According to MACE-MPA-0 (machine-learned potential), hexagonal TlGaIn2Te6 (#187) has a formation energy of -0.1 eV/atom.
According to HSEsol, orthorhombic Ti3SrBa2O9 (#65) has a calculated smallest direct gap of 3.287 eV.